Computed values

## reaction NiCl2(C2H4)(g) → NiCl(C2H4)(g) + Cl(g)
CCSD(T)//ωB97X-D3(BJ) results
remark: not checked against measurements
bond cleavage energy at 0 K: 2.50 eV